Cd2Fe3Si (space group R-3m) / vdW-DF-cx / density of states within about 0.2 eV of the Fermi level: 0.736 states/eV per atom / spin polarisation near the Fermi level: -51.93 % / largest spin moment on one atom: 2.022 μB